Calculated properties

| Crystal | Theory | Remark | 0 K thermochemical threshold energy [eV] |
|---|---|---|---|
| gas-phase dissociative electron attachment e⁻ + Mo(NtBu)F → MoF⁻ + NtBu | r2SCAN-D4//ωB97X-D3(BJ) | not checked against measurements; a ground state's spin is unsure | 4.10 |
| gas-phase DI process e⁻ + Cu(OAc) → Cu + OAc⁺ + 2e⁻ accompanied by isomerization of the fragment ion | r2SCAN-D4//ωB97X-D3(BJ) | not checked against measurements | 11.16 |
| gas-phase dissociative ionization e⁻ + B(vinyl)2 → B(vinyl)⁺ + C2H3 + 2 e⁻ | PBE0-D3(BJ)//ωB97X-D3(BJ) | not checked against measurements | 12.69 |
| the gas-phase ion-pair formation e⁻ + SiMeCl3 → SiCl3⁻ + CH3⁺ + e⁻ | ωB97M-V//ωB97X-D3(BJ) | not checked against measurements | 10.79 |